Calculations on the reaction W-O + NH3 → W-NH2 + H-O of one molecule with one W-O bond in non-crystalline WO3 (at one 1.93 Å bond picked as typical, with the attacked W bonded to 6 O, and the leaving O to 2 W at an angle of 109° to the bond, before the molecule comes) with r2SCAN+rVV10 (remark: a learned potential made the glass; its cells are open ones, with large voids) yield a Bader charge of the attacked W of 3.07 e and a Bader charge of the leaving O of -1.04 e.